First-principles data

Calculations on O_i near the a-HfO2/a-InGaZnO4 interface (located 0.7 Å inside the amorphous InGaZnO4 layer from interface 1, coordinated by 1 In + 1 O at charge +1 and by 1 Ga + 1 In + 1 Zn at charge -2) with DFT-r2SCAN (remark: one site in one model; a metastable level in HSE06; the glass itself may hold the carrier; includes a wider rearrangement of the stack; the defect moves or rebonds away from this site; not converged with the cell's size; its depth differs with its charge; the same calculation in HSE06 missed its lab check) yield a (-1/-2) charge transition level above the VBM of amorphous InGaZnO4 of 1.21 eV.
With DFT-r2SCAN, we obtain for near-interfacial V_O defect with one N atom added, a-SiO2 on a-InGaZnO4 (a-InGaZnO4 side of interface 1, d = 2.2 Å) (remark: one site in one model; the glass itself may hold the carrier; the passivant doesn't stay bonded at the defect; includes a wider rearrangement of the stack; an unsure charge correction; the same calculation in HSE06 missed its lab check) a (+5/+2) charge transition level above the VBM of amorphous InGaZnO4 of 0.78 eV.
With DFT-r2SCAN, we obtain for near-interface Fe_Ga in an a-Al2O3/a-InGaZnO4 stack (layer: amorphous InGaZnO4, distance from interface 2: 0.4 Å, bonded atoms: 5 O) (remark: one site in one model; the glass itself may hold the carrier) a (+1/0) charge transition level above the VBM of amorphous InGaZnO4 of 0.91 eV.